Simulation summary

Within HSE06, the (100) surface of RbKMgH4 (space group I4mm) (8.1 Å film) is found to have a slab thickness between the outermost nuclei of 6.531 angstrom and a minimum distance between any two atoms of 1.939 angstrom.
Within HSE06, Cs2NH5(010) surface (space group Cm) (slab thickness = 4.4 Å) is found to have a slab thickness between the outermost nuclei of 3.320 angstrom and a minimum distance between any two atoms of 1.013 angstrom.
Within HSE06, a (100)-oriented surface of beryllium zinc oxide Be3ZnO4 (space group I-42m) (slab thickness = 4.0 Å) (remark: doubtful: the cells may differ in a second way, such as a distortion that only some of them made, so their differences needn't come from the stated change) is found to have a slab thickness between the outermost nuclei of 4.334 angstrom and a minimum distance between any two atoms of 1.454 angstrom.
HNiOCl(11-20) surface (space group P63mc) (slab thickness = 8.3 Å) was studied in HSE06, where its slab thickness between the outermost nuclei equals 7.450 angstrom and its minimum distance between any two atoms equals 0.960 angstrom.
Within HSE06, a (111)-oriented surface of scandium chromium hydride Sc2CrH6 (space group Fm-3m) (slab thickness = 3.7 Å) is found to have a slab thickness between the outermost nuclei of 1.994 angstrom and a minimum distance between any two atoms of 1.709 angstrom.
Within HSE06, MgH2OCl2(001) surface (space group Pnma) (slab thickness = 11.3 Å) is found to have a slab thickness between the outermost nuclei of 11.06 angstrom and a minimum distance between any two atoms of 0.961 angstrom.
Within HSE06, the (110) surface of HC2N3 (space group Cmc21) (7.7 Å film) is found to have a slab thickness between the outermost nuclei of 6.393 angstrom and a minimum distance between any two atoms of 1.022 angstrom.
A (100)-oriented surface of cerium cobalt germanide CeCoGe (space group P4/nmm) (slab thickness = 4.1 Å) was studied in GGA-PBEsol, where its slab thickness between the outermost nuclei equals 2.136 angstrom.
Within HSE06, Na5H4F(100) surface (space group C2/m) (slab thickness = 9.7 Å) is found to have a slab thickness between the outermost nuclei of 8.423 angstrom and a minimum distance between any two atoms of 2.098 angstrom.
A (11-20)-oriented surface of zirconium nickel silicide ZrNiSi (space group P63mc) (slab thickness = 6.0 Å) was studied in GGA-PBEsol, where its slab thickness between the outermost nuclei equals 4.096 angstrom.
The (100) surface of AgIn5Sb (space group I4mm) (4.9 Å film) was studied in GGA-PBEsol (remark: doubtful: the cell's symmetry or starting geometry may have kept it from a lower structure), where its slab thickness between the outermost nuclei equals 3.330 angstrom.
Within r²SCAN, the (110) surface of CsCl-type CsH (space group Pm-3m) (10.5 Å film) is found to have a slab thickness between the outermost nuclei of 8.076 angstrom and a minimum distance between any two atoms of 3.184 angstrom.
Within r²SCAN, CdC4N2H4Cl2(100) surface (space group C2/m) (slab thickness = 17.3 Å) is found to have a slab thickness between the outermost nuclei of 16.04 angstrom and a minimum distance between any two atoms of 1.082 angstrom.
intermetallic Pd2NiAu(110) surface (space group P4/mmm) (slab thickness = 3.9 Å) was studied in r²SCAN (remark: doubtful: the run may have ended in a false, metastable or unconverged electronic or spin state), where its slab thickness between the outermost nuclei equals 2.043 angstrom and its minimum distance between any two atoms equals 2.460 angstrom.
Ga3Al2As2Sb3(100) surface (space group I-4m2) (slab thickness = 4.2 Å) was studied in HSE06 (remark: doubtful: the cells may differ in a second way, such as a distortion that only some of them made, so their differences needn't come from the stated change), where its slab thickness between the outermost nuclei equals 3.508 angstrom.
Within HSE06, Ba2TeH2(100) surface (space group I4/mmm) (slab thickness = 13.0 Å) is found to have a slab thickness between the outermost nuclei of 10.82 angstrom and a minimum distance between any two atoms of 2.438 angstrom.
The (10-10) surface of Fr2HCl (space group R-3m) (8.2 Å film) was studied in HSE06, where its slab thickness between the outermost nuclei equals 7.367 angstrom and its minimum distance between any two atoms equals 2.862 angstrom.
A (100)-oriented surface of lanthanum scandium aluminum oxide LaScAl2O6 (space group Imm2) (slab thickness = 10.6 Å) was studied in GGA-PBEsol (remark: doubtful: the cells may differ in a second way, such as a distortion that only some of them made, so their differences needn't come from the stated change), where its slab thickness between the outermost nuclei equals 9.606 angstrom.
Within HSE06, Cs2CdAsH(010) surface (space group P21/m) (slab thickness = 6.7 Å) is found to have a slab thickness between the outermost nuclei of 6.219 angstrom and a minimum distance between any two atoms of 1.901 angstrom.
A (11-20)-oriented surface of strontium zinc bismuth hydride SrZnBiH (space group P3m1) (slab thickness = 9.0 Å) was studied in HSE06, where its slab thickness between the outermost nuclei equals 8.947 angstrom and its minimum distance between any two atoms equals 1.626 angstrom.
Within r²SCAN, a (001)-oriented surface of magnesium gallium arsenide MgGaAs (space group C2) (slab thickness = 15.0 Å) is found to have a slab thickness between the outermost nuclei of 12.09 angstrom.
Within r²SCAN, a (100)-oriented surface of sodium calcium bismuth hydride NaCa3Bi2H (space group Immm) (slab thickness = 9.2 Å) is found to have a slab thickness between the outermost nuclei of 8.265 angstrom and a minimum distance between any two atoms of 2.183 angstrom.
Within HSE06, CsAsH(010) surface (space group C2/m) (slab thickness = 14.1 Å) is found to have a slab thickness between the outermost nuclei of 11.27 angstrom and a minimum distance between any two atoms of 1.541 angstrom.
The (001) surface of K2MgH4 (space group I4/mmm) (6.7 Å film) was studied in HSE06, where its slab thickness between the outermost nuclei equals 3.989 angstrom and its minimum distance between any two atoms equals 1.995 angstrom.
Within HSE06, Y2SSeH2(11-20) surface (space group P-3m1) (slab thickness = 5.6 Å) is found to have a slab thickness between the outermost nuclei of 4.306 angstrom and a minimum distance between any two atoms of 2.022 angstrom.
Within HSE06, the (010) surface of LiC2HO2 (space group P-1) (9.4 Å film) is found to have a slab thickness between the outermost nuclei of 7.769 angstrom and a minimum distance between any two atoms of 1.082 angstrom.
A (001)-oriented surface of indium zirconium chloride In2ZrCl6 (space group C2/m) (slab thickness = 22.9 Å) was studied in GGA-PBEsol (remark: doubtful: the cell may not be fully relaxed), where its slab thickness between the outermost nuclei equals 20.89 angstrom.
Within GGA-PBEsol, europium dihydride(010) surface (space group Pnma) (slab thickness = 7.3 Å) is found to have a slab thickness between the outermost nuclei of 5.932 angstrom and a minimum distance between any two atoms of 2.202 angstrom.
potassium sulfhydrate(11-20) surface (space group R3m) (slab thickness = 7.4 Å) was studied in HSE06, where its slab thickness between the outermost nuclei equals 6.002 angstrom and its minimum distance between any two atoms equals 1.345 angstrom.
Within r²SCAN, Ge2Si2C(100) surface (space group Imm2) (slab thickness = 7.1 Å) (remark: doubtful: the cells may differ in a second way, such as a distortion that only some of them made, so their differences needn't come from the stated change) is found to have a slab thickness between the outermost nuclei of 6.623 angstrom.
Within r²SCAN, a (100)-oriented surface of lithium strontium ruthenium oxide LiSr2RuO6 (space group I4/m) (slab thickness = 8.2 Å) (remark: doubtful: the cells may differ in a second way, such as a distortion that only some of them made, so their differences needn't come from the stated change) is found to have a slab thickness between the outermost nuclei of 7.849 angstrom.
Within HSE06, Rb2HOBr(010) surface (space group P21/m) (slab thickness = 11.0 Å) is found to have a slab thickness between the outermost nuclei of 9.977 angstrom and a minimum distance between any two atoms of 0.957 angstrom.